Simulation summary

K in an interstitial position (K_i) in monoclinic As2Se3 [P21/c] was studied in hybrid DFT (HSE06) (remark: this charge state isn't settled), where its minimum K–Se interatomic distance in charge state +1 equals 2.94 angstrom and its minimum K–Se interatomic distance in charge state -1 equals 2.87 angstrom.